Simulation summary

BiAt3 in R-3 / PET-MAD-S 1.6+D3(BJ) (machine-learned potential) / energy of formation -0.5 eV/atom